Computed values

GaPO4 (space group No. 4) by DFT-r2SCAN => number of electrons in occupied 4s states per Ga atom 0.5, Ga 4s-band center vs. VBM (occupied states) -7.32 eV, number of electrons in occupied 4p states per Ga atom 0.8, Ga 4p-band center vs. VBM (occupied states) -4.39 eV, number of electrons in occupied 3p states per P atom 1.0, P 3p-band center vs. VBM (occupied states) -4.74 eV
HfFeRhGa (space group F-43m) by DFT-r2SCAN => number of electrons in occupied 5d states per Hf atom 3.0, occupied Hf 5d band center relative to the Fermi level -3.15 eV, number of electrons in occupied 3d states per Fe atom 7.0, occupied Fe 3d band center relative to the Fermi level -1.65 eV, number of electrons in occupied 4d states per Rh atom 8.3, occupied Rh 4d band center relative to the Fermi level -3.51 eV
CeAu2Ge2 (space group C2/m) by DFT-r2SCAN => number of electrons in occupied 5d states per Ce atom 2.1, occupied Ce 5d band center relative to the Fermi level -2.79 eV, number of electrons in occupied 4f states per Ce atom 1.2, occupied Ce 4f band center relative to the Fermi level -0.50 eV, number of electrons in occupied 5d states per Au atom 9.6, occupied Au 5d band center relative to the Fermi level -5.23 eV
AgLiCsCl3 (space group No. 63) by r2SCAN+rVV10 => number of electrons in occupied 5p states per Cs atom 6.0, Cs 5p-band center vs. VBM (occupied states) -7.52 eV, number of electrons in occupied 4d states per Ag atom 9.9, Ag 4d-band center vs. VBM (occupied states) -1.98 eV, number of electrons in occupied 3p states per Cl atom 5.7, Cl 3p-band center vs. VBM (occupied states) -2.59 eV
Sn5F12 (space group No. 14) by DFT-r2SCAN => number of electrons in occupied 5s states per Sn atom 1.5, Sn 5s-band center vs. VBM (occupied states) -3.40 eV, number of electrons in occupied 5p states per Sn atom 0.8, Sn 5p-band center vs. VBM (occupied states) -3.82 eV, number of electrons in occupied 2p states per F atom 5.6, F 2p-band center vs. VBM (occupied states) -3.97 eV
LaNiAu (space group P21/c) by DFT-r2SCAN => number of electrons in occupied 5d states per Au atom 9.6, occupied Au 5d band center relative to the Fermi level -4.98 eV
Pa2OF8 (space group No. 12) by DFT-r2SCAN => number of electrons in occupied 6d states per Pa atom 1.3, Pa 6d-band center vs. VBM (occupied states) -3.28 eV, number of electrons in occupied 5f states per Pa atom 1.3, Pa 5f-band center vs. VBM (occupied states) -1.90 eV, number of electrons in occupied 2p states per O atom 4.4, O 2p-band center vs. VBM (occupied states) -0.92 eV
Sn2In2SrBa (space group No. 194) by DFT-r2SCAN => number of electrons in occupied 5p states per Ba atom 6.0, occupied Ba 5p band center relative to the Fermi level -14.49 eV, number of electrons in occupied 5s states per In atom 1.3, occupied In 5s band center relative to the Fermi level -6.23 eV, number of electrons in occupied 5p states per In atom 2.3, occupied In 5p band center relative to the Fermi level -3.06 eV
Zn6Ag5Y3 (space group No. 71) by DFT-r2SCAN => number of electrons in occupied 4d states per Y atom 2.4, occupied Y 4d band center relative to the Fermi level -2.14 eV, number of electrons in occupied 4d states per Ag atom 9.8, occupied Ag 4d band center relative to the Fermi level -5.29 eV, number of electrons in occupied 3d states per Zn atom 10, occupied Zn 3d band center relative to the Fermi level -7.54 eV
Ga4Ni5Mg (space group No. 123) by DFT-r2SCAN => number of electrons in occupied 3d states per Ni atom 9.0, occupied Ni 3d band center relative to the Fermi level -2.09 eV, number of electrons in occupied 4s states per Ga atom 1.1, occupied Ga 4s band center relative to the Fermi level -7.77 eV, number of electrons in occupied 4p states per Ga atom 2.5, occupied Ga 4p band center relative to the Fermi level -4.66 eV
ZnCuSb2 (space group No. 164) by DFT-r2SCAN => number of electrons in occupied 3d states per Cu atom 9.7, occupied Cu 3d band center relative to the Fermi level -3.63 eV, number of electrons in occupied 3d states per Zn atom 10, occupied Zn 3d band center relative to the Fermi level -7.83 eV, number of electrons in occupied 5s states per Sb atom 1.9, occupied Sb 5s band center relative to the Fermi level -9.40 eV
TaAgF6 (space group No. 12) by DFT-r2SCAN => number of electrons in occupied 4d states per Ag atom 10, Ag 4d-band center vs. VBM (occupied states) -0.59 eV, number of electrons in occupied 5d states per Ta atom 2.0, Ta 5d-band center vs. VBM (occupied states) -5.77 eV, number of electrons in occupied 2p states per F atom 5.5, F 2p-band center vs. VBM (occupied states) -4.35 eV
Sn3AlIr4La2 (space group No. 115) by DFT-r2SCAN => number of electrons in occupied 3p states per Al atom 2.0, occupied Al 3p band center relative to the Fermi level -3.35 eV, number of electrons in occupied 5s states per Sn atom 1.3, occupied Sn 5s band center relative to the Fermi level -8.21 eV, number of electrons in occupied 5p states per Sn atom 2.6, occupied Sn 5p band center relative to the Fermi level -3.53 eV
SnInSr2Se5 (space group No. 36) by r2SCAN+rVV10 => number of electrons in occupied 5s states per In atom 1.0, occupied In 5s band center relative to the Fermi level -6.81 eV, number of electrons in occupied 5p states per In atom 1.6, number of electrons in occupied 5s states per Sn atom 1.6, occupied Sn 5s band center relative to the Fermi level -6.34 eV, number of electrons in occupied 5p states per Sn atom 1.9
Ga2ScBa (space group No. 123) by DFT-r2SCAN => number of electrons in occupied 4p states per Ga atom 2.6, occupied Ga 4p band center relative to the Fermi level -1.93 eV
LaSb3S6 (space group No. 11) by r2SCAN+rVV10 => number of electrons in occupied 5d states per La atom 1.8, number of electrons in occupied 4f states per La atom 0.2, La 4f-band center vs. VBM (occupied states) -1.73 eV, number of electrons in occupied 5s states per Sb atom 1.9, Sb 5s-band center vs. VBM (occupied states) -8.24 eV, number of electrons in occupied 5p states per Sb atom 2.4
ZnGaAlO4 (space group Imma) by DFT-r2SCAN => number of electrons in occupied 3p states per Al atom 0.6, Al 3p-band center vs. VBM (occupied states) -3.50 eV, number of electrons in occupied 2p states per O atom 5.1, O 2p-band center vs. VBM (occupied states) -2.56 eV
Sc6BiAs2Te3 (space group C2/m) by DFT-r2SCAN => number of electrons in occupied 4s states per As atom 1.6, occupied As 4s band center relative to the Fermi level -11.58 eV, number of electrons in occupied 4p states per As atom 4.1, occupied As 4p band center relative to the Fermi level -3.52 eV, number of electrons in occupied 5s states per Te atom 1.7, occupied Te 5s band center relative to the Fermi level -12.39 eV
ZnCoLa3 (space group No. 12) by DFT-r2SCAN => number of electrons in occupied 3d states per Zn atom 9.9, occupied Zn 3d band center relative to the Fermi level -7.09 eV
MnMg3Se4 (space group No. 31) by r2SCAN+rVV10 => number of electrons in occupied 3d states per Mn atom 5.3, Mn 3d-band center vs. VBM (occupied states) -2.23 eV, number of electrons in occupied 4p states per Se atom 5.4, Se 4p-band center vs. VBM (occupied states) -1.99 eV
ZnNaKH4 (space group No. 11) by DFT-r2SCAN => number of electrons in occupied 3p states per K atom 6.0, K 3p-band center vs. VBM (occupied states) -12.74 eV, number of electrons in occupied 3d states per Zn atom 10, Zn 3d-band center vs. VBM (occupied states) -5.14 eV, number of electrons in occupied 1s states per H atom 1.6, H 1s-band center vs. VBM (occupied states) -1.54 eV
K4La3YS8 (space group R-3m) by r2SCAN+rVV10 => number of electrons in occupied 3p states per K atom 6.0, K 3p-band center vs. VBM (occupied states) -12.44 eV, number of electrons in occupied 5d states per La atom 1.7, number of electrons in occupied 4f states per La atom 0.2, La 4f-band center vs. VBM (occupied states) -0.61 eV, number of electrons in occupied 4d states per Y atom 1.7
ZnOsSc2 (space group No. 123) by DFT-r2SCAN => number of electrons in occupied 3d states per Sc atom 2.0, occupied Sc 3d band center relative to the Fermi level -1.92 eV, number of electrons in occupied 5d states per Os atom 7.2, occupied Os 5d band center relative to the Fermi level -2.08 eV, number of electrons in occupied 3d states per Zn atom 9.9, occupied Zn 3d band center relative to the Fermi level -7.23 eV
Na3KRb2Br6 (space group No. 12) by r2SCAN+rVV10 => number of electrons in occupied 4p states per Rb atom 6.0, Rb 4p-band center vs. VBM (occupied states) -8.87 eV, number of electrons in occupied 3p states per K atom 6.0, K 3p-band center vs. VBM (occupied states) -11.66 eV, number of electrons in occupied 4p states per Br atom 5.8, Br 4p-band center vs. VBM (occupied states) -0.66 eV